Computed values

Within rVV10, a sheet of NbW4S8Se2 (space group Cm) (2 layers) is found to have a density of states within about 0.2 eV of the Fermi level of 0.275 states/eV per atom.
Within MACE-MPA-0 (machine-learned potential), MnPt3Sb8 (space group R-3) (remark: not the ground state) is found to have a bulk modulus of 67 GPa.
Within r2SCAN+rVV10, Sn substituting for Si (6-fold site) in Ni3Si4 (space group R-3m) (1 in 16) is found to have a density of states within about 0.4 eV of the Fermi level of 0.295 states/eV per atom.
Within r²SCAN, the (010) surface of Ba₂CN₂I₂ (space group C2/m) (d_slab = 9.5 Å) is found to have an electron affinity of 1.41 eV.
InSnBr₃ (space group R-3) was studied in PBEsol, where its lattice constant a equals 7.702 Å, its lattice constant c equals 21.48 Å, its density equals 4.273 g/cm³, its mean distance to the nearest neighbour equals 2.962 Å and its shortest distance between two atoms equals 2.897 Å.
Co₂ZrGe₂ (space group I4/mmm) was studied in PBEsol, where its volume equals 14.2 Å³/atom.
Na substituting for Ba (site 2 of 2) in 6H-BaFeO3 (space group P63/mmc) (1 in 6) was studied in HSE06 (remark: doubtful: the run may have ended in a false, metastable or unconverged electronic or spin state), where its density of states within about 0.4 eV of the Fermi level equals 0.057 states/eV per atom and its spin polarisation near the Fermi level equals 97.58 %.
V substituting for Hf in HfIrCuAl (space group F-43m) (1 in 8) was studied in HSE06, where its density of states within about 0.4 eV of the Fermi level equals 0.468 states/eV per atom.